DFT results

(10-14) surface of CoCl2 with one extra CoCl2 unit, added Co atom (originally bonded to 4 Cl) carrying 1 hfac (the surface has 1 Cl fewer), surface unit cell of 1.49 nm² by r2SCAN+rVV10 => q_Bader(Co) 1.28 e, Q_Bader(ligands, total) -0.73 e, displacement of the Co atom away from the surface 0.53 angstrom, minimum Co-surface bond length 2.21 angstrom, CN of Co to the surface (remaining bonds, excluding ligands) 2
zirconium silicate in I4_1/amd, Co interstitial defect by r2SCAN => net atomic charge of Co from Bader analysis, defect charge state +3 1.41 e, net atomic charge of Co from Bader analysis, defect charge state +1 0.85 e, net atomic charge of Co from Bader analysis, defect charge state 0 0.37 e, net atomic charge of Co from Bader analysis, defect charge state -1 -0.23 e, net atomic charge of Co from Bader analysis, defect charge state -3 -0.52 e
hafnium oxide in Pca2_1, Co on the Hf site by r2SCAN (remark: this charge state isn't settled) => net atomic charge of Co from Bader analysis, defect charge state +3 1.69 e, net atomic charge of Co from Bader analysis, defect charge state +2 1.70 e, net atomic charge of Co from Bader analysis, defect charge state +1 1.74 e, net atomic charge of Co from Bader analysis, defect charge state 0 1.67 e, net atomic charge of Co from Bader analysis, defect charge state -1 1.69 e, net atomic charge of Co from Bader analysis, defect charge state -2 1.40 e